Ag2F4Pd, (010) thin film, ~9 Å thick, indexed on the ordered crystal's axes, outermost F replaced by Br by DFT (LDA) → ionization potential 5.9 eV